Computed values

Task: estimate the harmonic transition-state theory on r2SCAN+rVV10//rev-vdW-DF2 result for the reaction Ru(C6H6)(tmm)* + O* → Ru(CH2C(CH)CH2)(C6H6)* + OH* on Ru(0001) precovered with 10.1 O per nm² (1.59 nm² cell, tmm: trimethylenemethane) (remark: the same calculation in rev-vdW-DF2 missed its lab check on clean surfaces' barriers; may be too fast, as any rise to the separated fragments isn't counted).
Answer: log10 of the forward rate coefficient in s⁻¹ per surface site at 200 °C, for unit coverages of the reactants 2.8, log10 of the forward rate coefficient in s⁻¹ per surface site at 300 °C, for unit coverages of the reactants 4.6 and log10 of the forward rate coefficient in s⁻¹ per surface site at 400 °C, for unit coverages of the reactants 5.9

Q: What does harmonic transition-state theory on r2SCAN+rVV10//rev-vdW-DF2 give for the reaction Ir(CH2CHCH)* → Ir* + CH2CHCH* on Ir(100) (remark: the same calculation in rev-vdW-DF2 missed its lab check on barriers)?
A: The log10 k_f(200 °C) in s⁻¹ is 6.7, the log10 k_f(300 °C) in s⁻¹ is 7.8, the log10 k_f(400 °C) in s⁻¹ is 8.6 and the log10 of the reverse reaction rate per site in s⁻¹ at unit coverages and 300 °C is 6.0.